DFT results

1. orthorhombic NiV₂O₅ (space group Cmcm, No. 63), temperature: 300: Boltzmann equation in PET-OMat, on a structure that the potential relaxed and DFT didn't mean lattice thermal conductivity κL at 300 K (BTE, machine learning potential) 3.70 W m-1 K-1, lattice thermal conductivity (LTC) along the highest-LTC direction, MLFF-based BTE, 300 K 5.04 W m-1 K-1, LTC in the most thermally resistive direction at 300 K from the phonon Boltzmann equation with MLIP force constants 2.19 W m-1 K-1, MLIP-based Boltzmann-transport lattice thermal conductivity anisotropy (highest/lowest direction) at 300 K 2.30, mean phonon thermal conductivity κph at 300 K for isotopically pure material (Boltzmann transport, machine-learned force field) 3.71 W m-1 K-1, MLIP-BTE average phonon linewidth normalized by frequency at 300 K 3.84 %
2. cubic indium phosphide (space group F-43m, No. 216), temperature: 300: Boltzmann equation in PET-MAD, on a structure that the potential relaxed and DFT didn't mean lattice thermal conductivity κL at 300 K (BTE, machine learning potential) 67.03 W m-1 K-1, lattice thermal conductivity (LTC) along the highest-LTC direction, MLFF-based BTE, 300 K 67.03 W m-1 K-1, LTC in the most thermally resistive direction at 300 K from the phonon Boltzmann equation with MLIP force constants 67.03 W m-1 K-1, MLIP-based Boltzmann-transport lattice thermal conductivity anisotropy (highest/lowest direction) at 300 K 1.00, mean phonon thermal conductivity κph at 300 K for isotopically pure material (Boltzmann transport, machine-learned force field) 67.58 W m-1 K-1, MLIP-BTE average phonon linewidth normalized by frequency at 300 K 0.28 %; vs expt.: thermal conductivity 68 W/(m K) (zincblende, 298 K)
3. monoclinic magnesium metagermanate (space group P2₁/c, No. 14), temperature: 300: Boltzmann equation in PET-MAD, on a structure that the potential relaxed and DFT didn't mean lattice thermal conductivity κL at 300 K (BTE, machine learning potential) 7.95 W m-1 K-1, lattice thermal conductivity (LTC) along the highest-LTC direction, MLFF-based BTE, 300 K 10.36 W m-1 K-1, LTC in the most thermally resistive direction at 300 K from the phonon Boltzmann equation with MLIP force constants 6.29 W m-1 K-1, MLIP-based Boltzmann-transport lattice thermal conductivity anisotropy (highest/lowest direction) at 300 K 1.65, mean phonon thermal conductivity κph at 300 K for isotopically pure material (Boltzmann transport, machine-learned force field) 8.08 W m-1 K-1, MLIP-BTE average phonon linewidth normalized by frequency at 300 K 1.31 %
4. hexagonal cadmium sulfide (space group P6₃mc, No. 186), temperature: 300: Boltzmann equation in PET-MAD, on a structure that the potential relaxed and DFT didn't mean lattice thermal conductivity κL at 300 K (BTE, machine learning potential) 12.36 W m-1 K-1, lattice thermal conductivity (LTC) along the highest-LTC direction, MLFF-based BTE, 300 K 13.31 W m-1 K-1, LTC in the most thermally resistive direction at 300 K from the phonon Boltzmann equation with MLIP force constants 11.88 W m-1 K-1, MLIP-based Boltzmann-transport lattice thermal conductivity anisotropy (highest/lowest direction) at 300 K 1.12, mean phonon thermal conductivity κph at 300 K for isotopically pure material (Boltzmann transport, machine-learned force field) 12.91 W m-1 K-1, MLIP-BTE average phonon linewidth normalized by frequency at 300 K 0.98 %; vs expt.: CdS (hexagonal, P63mc): thermal conductivity 15.9 W/(m K) (single crystal, 298 K)
5. Mg2CdS3 (space group Cc), temperature: 300: Boltzmann equation in PET-MAD, on a structure that the potential relaxed and DFT didn't mean lattice thermal conductivity κL at 300 K (BTE, machine learning potential) 7.91 W m-1 K-1, lattice thermal conductivity (LTC) along the highest-LTC direction, MLFF-based BTE, 300 K 9.12 W m-1 K-1, LTC in the most thermally resistive direction at 300 K from the phonon Boltzmann equation with MLIP force constants 6.41 W m-1 K-1, MLIP-based Boltzmann-transport lattice thermal conductivity anisotropy (highest/lowest direction) at 300 K 1.42, mean phonon thermal conductivity κph at 300 K for isotopically pure material (Boltzmann transport, machine-learned force field) 8.11 W m-1 K-1, MLIP-BTE average phonon linewidth normalized by frequency at 300 K 1.10 %
6. rhombohedral tricalcium tungstate (space group R-3, No. 148), temperature: 300: Boltzmann equation in PET-MAD, on a structure that the potential relaxed and DFT didn't mean lattice thermal conductivity κL at 300 K (BTE, machine learning potential) 6.32 W m-1 K-1, lattice thermal conductivity (LTC) along the highest-LTC direction, MLFF-based BTE, 300 K 6.40 W m-1 K-1, LTC in the most thermally resistive direction at 300 K from the phonon Boltzmann equation with MLIP force constants 6.17 W m-1 K-1, MLIP-based Boltzmann-transport lattice thermal conductivity anisotropy (highest/lowest direction) at 300 K 1.04, mean phonon thermal conductivity κph at 300 K for isotopically pure material (Boltzmann transport, machine-learned force field) 6.35 W m-1 K-1, MLIP-BTE average phonon linewidth normalized by frequency at 300 K 1.81 %
7. LuYO2S (space group P3m1), temperature: 300: Boltzmann equation in PET-MAD, on a structure that the potential relaxed and DFT didn't mean lattice thermal conductivity κL at 300 K (BTE, machine learning potential) 12.24 W m-1 K-1, lattice thermal conductivity (LTC) along the highest-LTC direction, MLFF-based BTE, 300 K 13.79 W m-1 K-1, LTC in the most thermally resistive direction at 300 K from the phonon Boltzmann equation with MLIP force constants 9.15 W m-1 K-1, MLIP-based Boltzmann-transport lattice thermal conductivity anisotropy (highest/lowest direction) at 300 K 1.51, mean phonon thermal conductivity κph at 300 K for isotopically pure material (Boltzmann transport, machine-learned force field) 12.27 W m-1 K-1, MLIP-BTE average phonon linewidth normalized by frequency at 300 K 1.16 %
8. monoclinic Cs₂GeS₃ (space group C2/m, No. 12), temperature: 300: Boltzmann equation in PET-MAD, on a structure that the potential relaxed and DFT didn't mean lattice thermal conductivity κL at 300 K (BTE, machine learning potential) 0.50 W m-1 K-1, lattice thermal conductivity (LTC) along the highest-LTC direction, MLFF-based BTE, 300 K 0.62 W m-1 K-1, LTC in the most thermally resistive direction at 300 K from the phonon Boltzmann equation with MLIP force constants 0.38 W m-1 K-1, MLIP-based Boltzmann-transport lattice thermal conductivity anisotropy (highest/lowest direction) at 300 K 1.65, mean phonon thermal conductivity κph at 300 K for isotopically pure material (Boltzmann transport, machine-learned force field) 0.50 W m-1 K-1, MLIP-BTE average phonon linewidth normalized by frequency at 300 K 7.40 %
9. cubic CuCo₄GaSe₈ (space group F-43m, No. 216), temperature: 300: Boltzmann equation in PET-MAD, on a structure that the potential relaxed and DFT didn't mean lattice thermal conductivity κL at 300 K (BTE, machine learning potential) 11.60 W m-1 K-1, lattice thermal conductivity (LTC) along the highest-LTC direction, MLFF-based BTE, 300 K 11.60 W m-1 K-1, LTC in the most thermally resistive direction at 300 K from the phonon Boltzmann equation with MLIP force constants 11.60 W m-1 K-1, MLIP-based Boltzmann-transport lattice thermal conductivity anisotropy (highest/lowest direction) at 300 K 1.00, mean phonon thermal conductivity κph at 300 K for isotopically pure material (Boltzmann transport, machine-learned force field) 11.91 W m-1 K-1, MLIP-BTE average phonon linewidth normalized by frequency at 300 K 0.56 %
10. chalcopyrite MgSnP₂, temperature: 300: Boltzmann equation in PET-MAD, on a structure that the potential relaxed and DFT didn't mean lattice thermal conductivity κL at 300 K (BTE, machine learning potential) 16.28 W m-1 K-1, lattice thermal conductivity (LTC) along the highest-LTC direction, MLFF-based BTE, 300 K 17.03 W m-1 K-1, LTC in the most thermally resistive direction at 300 K from the phonon Boltzmann equation with MLIP force constants 15.91 W m-1 K-1, MLIP-based Boltzmann-transport lattice thermal conductivity anisotropy (highest/lowest direction) at 300 K 1.07, mean phonon thermal conductivity κph at 300 K for isotopically pure material (Boltzmann transport, machine-learned force field) 17.11 W m-1 K-1, MLIP-BTE average phonon linewidth normalized by frequency at 300 K 0.74 %
11. orthorhombic SrY₂S₄ (space group Pnma, No. 62), temperature: 300: Boltzmann equation in PET-MAD, on a structure that the potential relaxed and DFT didn't mean lattice thermal conductivity κL at 300 K (BTE, machine learning potential) 2.68 W m-1 K-1, lattice thermal conductivity (LTC) along the highest-LTC direction, MLFF-based BTE, 300 K 4.37 W m-1 K-1, LTC in the most thermally resistive direction at 300 K from the phonon Boltzmann equation with MLIP force constants 1.51 W m-1 K-1, MLIP-based Boltzmann-transport lattice thermal conductivity anisotropy (highest/lowest direction) at 300 K 2.90, mean phonon thermal conductivity κph at 300 K for isotopically pure material (Boltzmann transport, machine-learned force field) 2.69 W m-1 K-1, MLIP-BTE average phonon linewidth normalized by frequency at 300 K 1.76 %
12. AgGaS2 (space group I-42d), temperature: 300: Boltzmann equation in PET-MAD, on a structure that the potential relaxed and DFT didn't mean lattice thermal conductivity κL at 300 K (BTE, machine learning potential) 0.87 W m-1 K-1, lattice thermal conductivity (LTC) along the highest-LTC direction, MLFF-based BTE, 300 K 0.88 W m-1 K-1, LTC in the most thermally resistive direction at 300 K from the phonon Boltzmann equation with MLIP force constants 0.86 W m-1 K-1, MLIP-based Boltzmann-transport lattice thermal conductivity anisotropy (highest/lowest direction) at 300 K 1.03, mean phonon thermal conductivity κph at 300 K for isotopically pure material (Boltzmann transport, machine-learned force field) 0.88 W m-1 K-1, MLIP-BTE average phonon linewidth normalized by frequency at 300 K 4.06 %; vs expt.: thermal conductivity 1.4 W/(m K) (chalcopyrite)
13. InF3 (space group R-3c), temperature: 300: Boltzmann equation in PET-MAD, on a structure that the potential relaxed and DFT didn't mean lattice thermal conductivity κL at 300 K (BTE, machine learning potential) 4.78 W m-1 K-1, lattice thermal conductivity (LTC) along the highest-LTC direction, MLFF-based BTE, 300 K 6.86 W m-1 K-1, LTC in the most thermally resistive direction at 300 K from the phonon Boltzmann equation with MLIP force constants 3.75 W m-1 K-1, MLIP-based Boltzmann-transport lattice thermal conductivity anisotropy (highest/lowest direction) at 300 K 1.83, mean phonon thermal conductivity κph at 300 K for isotopically pure material (Boltzmann transport, machine-learned force field) 4.78 W m-1 K-1, MLIP-BTE average phonon linewidth normalized by frequency at 300 K 4.06 %
14. orthorhombic BaSnS₃ (space group Pnma, No. 62), temperature: 300: Boltzmann equation in PET-MAD, on a structure that the potential relaxed and DFT didn't mean lattice thermal conductivity κL at 300 K (BTE, machine learning potential) 2.59 W m-1 K-1, lattice thermal conductivity (LTC) along the highest-LTC direction, MLFF-based BTE, 300 K 3.54 W m-1 K-1, LTC in the most thermally resistive direction at 300 K from the phonon Boltzmann equation with MLIP force constants 2.03 W m-1 K-1, MLIP-based Boltzmann-transport lattice thermal conductivity anisotropy (highest/lowest direction) at 300 K 1.75, mean phonon thermal conductivity κph at 300 K for isotopically pure material (Boltzmann transport, machine-learned force field) 2.61 W m-1 K-1, MLIP-BTE average phonon linewidth normalized by frequency at 300 K 2.28 %
15. tetragonal GeMoO₄ (space group I4₁md, No. 109), temperature: 300: Boltzmann equation in PET-OMat, on a structure that the potential relaxed and DFT didn't (remark: without scattering by spins) mean lattice thermal conductivity κL at 300 K (BTE, machine learning potential) 17.58 W m-1 K-1, lattice thermal conductivity (LTC) along the highest-LTC direction, MLFF-based BTE, 300 K 25.46 W m-1 K-1, LTC in the most thermally resistive direction at 300 K from the phonon Boltzmann equation with MLIP force constants 13.64 W m-1 K-1, MLIP-based Boltzmann-transport lattice thermal conductivity anisotropy (highest/lowest direction) at 300 K 1.87, mean phonon thermal conductivity κph at 300 K for isotopically pure material (Boltzmann transport, machine-learned force field) 18.11 W m-1 K-1, lattice thermal conductivity along the a axis at 300 K from the Boltzmann transport equation with a machine learning interatomic potential 13.64 W m-1 K-1
16. monoclinic Dy₂NiPtO₆ (space group P2₁/c, No. 14), temperature: 300: Boltzmann equation in PET-OMat, on a structure that the potential relaxed and DFT didn't (remark: without scattering by spins) mean lattice thermal conductivity κL at 300 K (BTE, machine learning potential) 3.38 W m-1 K-1, lattice thermal conductivity (LTC) along the highest-LTC direction, MLFF-based BTE, 300 K 3.89 W m-1 K-1, LTC in the most thermally resistive direction at 300 K from the phonon Boltzmann equation with MLIP force constants 3.05 W m-1 K-1, mean phonon thermal conductivity κph at 300 K for isotopically pure material (Boltzmann transport, machine-learned force field) 3.39 W m-1 K-1, lattice thermal conductivity along the a axis at 300 K from the Boltzmann transport equation with a machine learning interatomic potential 3.11 W m-1 K-1, lattice thermal conductivity κb at 300 K from BTE calculations with an ML potential 3.89 W m-1 K-1
17. zinc-blende boron phosphide, temperature: 300: Boltzmann equation in PET-MAD, on a structure that the potential relaxed and DFT didn't mean lattice thermal conductivity κL at 300 K (BTE, machine learning potential) 451.84 W m-1 K-1, lattice thermal conductivity (LTC) along the highest-LTC direction, MLFF-based BTE, 300 K 451.84 W m-1 K-1, LTC in the most thermally resistive direction at 300 K from the phonon Boltzmann equation with MLIP force constants 451.84 W m-1 K-1, MLIP-based Boltzmann-transport lattice thermal conductivity anisotropy (highest/lowest direction) at 300 K 1.00, mean phonon thermal conductivity κph at 300 K for isotopically pure material (Boltzmann transport, machine-learned force field) 498.16 W m-1 K-1, MLIP-BTE average phonon linewidth normalized by frequency at 300 K 0.16 %; vs expt.: thermal conductivity 4.6 W/(cm K), or 460 W/(m K) (zincblende)
18. cubic zinc telluride (space group F-43m, No. 216), temperature: 300: Boltzmann equation in PET-MAD, on a structure that the potential relaxed and DFT didn't mean lattice thermal conductivity κL at 300 K (BTE, machine learning potential) 27.99 W m-1 K-1, lattice thermal conductivity (LTC) along the highest-LTC direction, MLFF-based BTE, 300 K 27.99 W m-1 K-1, LTC in the most thermally resistive direction at 300 K from the phonon Boltzmann equation with MLIP force constants 27.99 W m-1 K-1, MLIP-based Boltzmann-transport lattice thermal conductivity anisotropy (highest/lowest direction) at 300 K 1.00, mean phonon thermal conductivity κph at 300 K for isotopically pure material (Boltzmann transport, machine-learned force field) 29.33 W m-1 K-1, MLIP-BTE average phonon linewidth normalized by frequency at 300 K 1.00 %; vs expt.: thermal conductivity 0.18 W/(cm K) (300 K, lattice part)
19. FeAs2O6 (space group P-31m), temperature: 300: Boltzmann equation in PET-OMat, on a structure that the potential relaxed and DFT didn't (remark: without scattering by spins) mean lattice thermal conductivity κL at 300 K (BTE, machine learning potential) 13.31 W m-1 K-1, lattice thermal conductivity (LTC) along the highest-LTC direction, MLFF-based BTE, 300 K 16.25 W m-1 K-1, LTC in the most thermally resistive direction at 300 K from the phonon Boltzmann equation with MLIP force constants 7.44 W m-1 K-1, MLIP-based Boltzmann-transport lattice thermal conductivity anisotropy (highest/lowest direction) at 300 K 2.18, mean phonon thermal conductivity κph at 300 K for isotopically pure material (Boltzmann transport, machine-learned force field) 13.34 W m-1 K-1, lattice thermal conductivity along the a axis at 300 K from the Boltzmann transport equation with a machine learning interatomic potential 16.25 W m-1 K-1
20. rhombohedral Mg₃WO₆ (space group R-3, No. 148), temperature: 300: Boltzmann equation in PET-MAD, on a structure that the potential relaxed and DFT didn't mean lattice thermal conductivity κL at 300 K (BTE, machine learning potential) 3.39 W m-1 K-1, lattice thermal conductivity (LTC) along the highest-LTC direction, MLFF-based BTE, 300 K 3.47 W m-1 K-1, LTC in the most thermally resistive direction at 300 K from the phonon Boltzmann equation with MLIP force constants 3.36 W m-1 K-1, MLIP-based Boltzmann-transport lattice thermal conductivity anisotropy (highest/lowest direction) at 300 K 1.03, mean phonon thermal conductivity κph at 300 K for isotopically pure material (Boltzmann transport, machine-learned force field) 3.41 W m-1 K-1, MLIP-BTE average phonon linewidth normalized by frequency at 300 K 3.66 %
21. tetragonal CuCd₂GaSe₄ (space group I-42m, No. 121), temperature: 300, grain: 20: Boltzmann equation in PET-MAD, on a structure that the potential relaxed and DFT didn't mean lattice thermal conductivity κL at 300 K (BTE, machine learning potential) 3.87 W m-1 K-1, lattice thermal conductivity (LTC) along the highest-LTC direction, MLFF-based BTE, 300 K 3.87 W m-1 K-1, LTC in the most thermally resistive direction at 300 K from the phonon Boltzmann equation with MLIP force constants 3.86 W m-1 K-1, MLIP-based Boltzmann-transport lattice thermal conductivity anisotropy (highest/lowest direction) at 300 K 1.00, mean phonon thermal conductivity κph at 300 K for isotopically pure material (Boltzmann transport, machine-learned force field) 3.90 W m-1 K-1, MLIP-BTE average phonon linewidth normalized by frequency at 300 K 3.28 %
22. rhombohedral In₃VO₆ (space group R-3, No. 148), temperature: 300: Boltzmann equation in PET-OMat, on a structure that the potential relaxed and DFT didn't (remark: without scattering by spins) mean lattice thermal conductivity κL at 300 K (BTE, machine learning potential) 7.43 W m-1 K-1, lattice thermal conductivity (LTC) along the highest-LTC direction, MLFF-based BTE, 300 K 7.98 W m-1 K-1, LTC in the most thermally resistive direction at 300 K from the phonon Boltzmann equation with MLIP force constants 6.32 W m-1 K-1, MLIP-based Boltzmann-transport lattice thermal conductivity anisotropy (highest/lowest direction) at 300 K 1.26, mean phonon thermal conductivity κph at 300 K for isotopically pure material (Boltzmann transport, machine-learned force field) 7.43 W m-1 K-1, lattice thermal conductivity along the a axis at 300 K from the Boltzmann transport equation with a machine learning interatomic potential 7.98 W m-1 K-1
23. Ti3GeO8 (space group C222), temperature: 300: Boltzmann equation in PET-MAD, on a structure that the potential relaxed and DFT didn't mean lattice thermal conductivity κL at 300 K (BTE, machine learning potential) 8.78 W m-1 K-1, lattice thermal conductivity (LTC) along the highest-LTC direction, MLFF-based BTE, 300 K 10.30 W m-1 K-1, LTC in the most thermally resistive direction at 300 K from the phonon Boltzmann equation with MLIP force constants 5.92 W m-1 K-1, MLIP-based Boltzmann-transport lattice thermal conductivity anisotropy (highest/lowest direction) at 300 K 1.74, mean phonon thermal conductivity κph at 300 K for isotopically pure material (Boltzmann transport, machine-learned force field) 8.83 W m-1 K-1, MLIP-BTE average phonon linewidth normalized by frequency at 300 K 3.13 %
24. Ga2O3 (space group C2/m), temperature: 300: Boltzmann equation in PET-MAD, on a structure that the potential relaxed and DFT didn't mean lattice thermal conductivity κL at 300 K (BTE, machine learning potential) 15.93 W m-1 K-1, lattice thermal conductivity (LTC) along the highest-LTC direction, MLFF-based BTE, 300 K 20.61 W m-1 K-1, LTC in the most thermally resistive direction at 300 K from the phonon Boltzmann equation with MLIP force constants 11.07 W m-1 K-1, MLIP-based Boltzmann-transport lattice thermal conductivity anisotropy (highest/lowest direction) at 300 K 1.86, mean phonon thermal conductivity κph at 300 K for isotopically pure material (Boltzmann transport, machine-learned force field) 16.10 W m-1 K-1, MLIP-BTE average phonon linewidth normalized by frequency at 300 K 1.41 %; vs expt.: Ga2O3 (β, C2/m): thermal conductivity 21 W/(m K)